Computed values

crystal	symmetry	system	theory	shortest I-Rh interatomic distance [Å]	shortest I-Si interatomic distance [Å]
rhodium silicide	No. 62	iodine in an interstitial position (I_i), alternative low-energy site, I kicks out a host Si atom and occupies its site, coordinated by 6 Rh and 3 Si, 0.10 Å from the nearest ideal Si position, with host Si displaced off-lattice	r2SCAN	2.55	2.86